First-principles data

hexagonal close-packed Tc (0001) surface, Tc termination above Tc | DFT (r2SCAN) | outer atoms move out from slab middle (Tc): -0.06 Å
Fe<sub>3</sub>Ir (1 1 1) surface (#225), half a layer of Fe termination above Fe and Ir | DFT (r2SCAN) | outer atoms move out from slab middle (Fe): -0.29 Å
CaScIrO<sub>6</sub> (10-12) surface (#163), O termination above O, O and O | DFT (r2SCAN) | outer atoms move out from slab middle (O): -0.03 Å
Ni<sub>2</sub>SiO<sub>4</sub> (1 0 0) surface (#227), half a layer of Ni<sub>2</sub>O<sub>4</sub> termination above Si, Ni<sub>2</sub>O<sub>4</sub>, Si, Ni<sub>2</sub>O<sub>4</sub>, Si, Ni<sub>2</sub>O<sub>4</sub> and Si | r2SCAN+U | outer atoms move out from slab middle (O): 0.07 Å | outer atoms move out from slab middle (Ni): -0.14 Å
GdCoSi (1 0 3) surface (#129), Gd<sub>0.5</sub>Si<sub>0.5</sub> (out of GdCoSi) termination above 0.5 Co (out of GdCoSi), GdCo<sub>0.5</sub>Si (out of GdCoSi), Gd<sub>0.5</sub>CoSi<sub>0.5</sub> (out of GdCoSi) and GdCoSi | DFT (r2SCAN) | outer atoms move out from slab middle (Gd): -0.11 Å | outer atoms move out from slab middle (Si): -0.13 Å
Pt (1 1 0) surface, Pt termination above Pt | DFT (r2SCAN) | outer atoms move out from slab middle (Pt): -0.14 Å
Nb12O29 (C2/m), (100) surface, ending in half a plane of O over Nb, O, half a plane of O, Nb, O, O, half a plane of O and Nb | DFT (r2SCAN) | outer atoms move out from slab middle (O): -0.07 Å
C2H7N4NaO2 (Pnma), (110) surface, ending in H (out of H4N4) over H (out of NaCHO2), C (out of CHN2), half a plane of H, HN2 (out of CHN2), NaCO2 (out of NaCHO2), H, H3N4 (out of H4N4) and H | r2SCAN+rVV10 | outer atoms move out from slab middle (H): -0.64 Å
La<sub>4</sub>CoSnBi (0 0 1) surface (#63), half a layer of La termination above La<sub>2</sub>CoSnBi | DFT (r2SCAN) | outer atoms move out from slab middle (La): -0.21 Å
BaNi<sub>2</sub>Si<sub>2</sub> (1 1 1) surface (#63), Si termination above Ni | DFT (r2SCAN) | outer atoms move out from slab middle (Si): -0.06 Å
AlGeO3 (P-31m), (0001) surface, ending in Ge over 3 O | DFT (r2SCAN) | outer atoms move out from slab middle (Ge): 0.04 Å
Ga2Ge2O7 (C2/m), (010) surface, ending in Ga over 2 O | DFT (r2SCAN) | outer atoms move out from slab middle (Ga): -0.43 Å